Simulation summary

1. CuAl5 in Pmmm: DFT-PBEsol DOS within ~0.2 eV of E$_{F}$ 0.347 states/eV per atom
2. Zr3Zn4In2 in C2/m, (110) surface, 7.9 Å film: DFT-HSE06 DOS within ~0.2 eV of E$_{F}$ 0.574 states/eV per atom
3. Fe$_{2}$TiSr$_{3}$O$_{9}$ in P$\bar{3}$m1, substitutional Ni on the Fe site (Ni$_{\mathrm{Fe}}$), substituted fraction x = 1/6: DFT-HSE06 (remark: doubtful: it includes the strain energy of another functional's geometry) substitution energy 2.29 eV
4. BaPbCu2Te4 in Imma: MACE-MPA-0 (machine-learned potential) average volume per atom 31.1 Å³/atom
5. MoW$_{2}$Te$_{6}$ in P$\bar{6}$m2, substitutional Bi on the Mo site (Bi$_{\mathrm{Mo}}$), substituted fraction x = 1/4: DFT-r2SCAN (remark: doubtful: the moment doesn't fit the electron count, so bands are partly filled on this k-mesh) net spin magnetic moment per cell 2.554 μB, largest on-site spin moment 0.473 μB
6. Ga$_{3}$InAsSb$_{3}$ in Cm: PET-MAD-S 1.6 (machine-learned potential) bulk modulus 45 GPa
7. MgLa4N in P-1, O substituting for N, 1 in 6: DFT-PBEsol substitution energy -2.69 eV
8. Ti2TaMo3, (110) film, about 9 Å thick, with Nb for the outermost Ti: DFT-r2SCAN DOS within ~0.2 eV of E$_{F}$ 0.804 states/eV per atom